{"formula": "α-SiO2(0001) (quartz) with 9.7 geminal Si–OH groups per nm²", "case": "O atom (bonded to Mo) of intact adsorbed MoOCl4, surface coverage 0.70 nm⁻²", "xc": "r²SCAN ΔSCF on r²SCAN+rVV10 geometries", "remark": "its lab check passed, but had no case like this; less sure, as electrons probably drifted into a level that the hole pulls down", "core-level O 1s binding energy (from the vacuum level of the adsorbate-free surface, calibrated to one measured line) [eV]": 538.12, "core-level O 1s binding-energy shift (relative to the substrate's own line) [eV]": 0.11, "final-state (screening) part of the O 1s shift (relative to the substrate's own line) [eV]": -1.75}